rev-vdW-DF2 run on WSeTe (P-6m2), (0001) in-plane biaxial strain of -1% finished: energy relative to the unstrained structure = 2.847 meV per atom, average of the two in-plane principal stresses (tension taken as positive) = -1.967 GPa
PET-OMat-S (machine-learned potential) run on Mn2Ir4HgGe (R-3m), +3% biaxial strain in the (0001) plane, other dimensions held finished: energy relative to the unstrained structure = 35.48 meV per atom, average of the two in-plane principal stresses (tension taken as positive) = 11.62 GPa
DFT (PBEsol) run on Rh5B4 (P63/mmc), -2% uniaxial deformation along [11-20] finished: energy relative to the unstrained structure = 2.641 meV per atom, uniaxial stress (+ tensile, − compressive) = -3.896 GPa
SevenNet-l3i5 (machine-learned potential) run on CuGaInO4 (R3m), ε = +2% along [0001], all other strain components zero finished: energy relative to the unstrained structure = 2.257 meV per atom, uniaxial stress (+ tensile, − compressive) = 2.953 GPa
DFT (r2SCAN) run on Ga2In4P3As3 (Cm), shear strain of +1.8% between the [001] and [010] directions finished: energy relative to the unstrained structure = 0.623 meV per atom, stress in shear = 0.442 GPa
DFT (PBE) run on CsSrBr3 (Pnma), +1% biaxial strain in the (001) plane finished: energy relative to the unstrained structure = 0.502 meV per atom, average of the two in-plane principal stresses (tension taken as positive) = 0.221 GPa
MACE-MPA-0 (machine-learned potential) run on Nb3TiO8 (Cmmm), -4.5% uniaxial strain along [010], other dimensions held finished: energy relative to the unstrained structure = 35.46 meV per atom, uniaxial stress (+ tensile, − compressive) = -22.68 GPa
EAM (force field) run on AuCoFe2 (P4/mmm), -4.5% (110) biaxial strain, out-of-plane dimension fixed finished: energy relative to the unstrained structure = 78.86 meV per atom, average of the two in-plane principal stresses (tension taken as positive) = -25.87 GPa